* Zn$_{2}$Sr$_{3}$ [R$\bar{3}$c]: r2SCAN theoretical band gap 0.00 eV
* ZrIBr [P2$_{1}$/m]: HSE06 theoretical band gap 0.60 eV
* La2PdZn4Ge3 [P-4m2]: r2SCAN theoretical band gap 0.00 eV
* ScBr4 [C2/m]: r2SCAN+rVV10 theoretical band gap 2.07 eV